First-principles data

When YScAg2Ge2 in P3m1 is calculated with SevenNet-l3i5 (machine-learned potential), the cell volume per atom is 20.3 Å³/atom.

We ran HISS on tetragonal Sn$_{2}$GeSi$_{5}$ in P-42m and found that its cell volume per atom is 23.4 Å³/atom.